First-principles data

| compound | system | theory | total net spin on mercury atoms [electrons] | total net spin on nitrogen atoms [electrons] | total net spin on silicon atoms [electrons] |
|---|---|---|---|---|---|
| β-Si<sub>3</sub>N<sub>4</sub> | point defect Hg<sub>Si</sub>, charge state 0, S = 1, approximately Cs symmetry | DD-PBE0 on HSE06 geometries | 0.12 | 1.86 | 0.02 |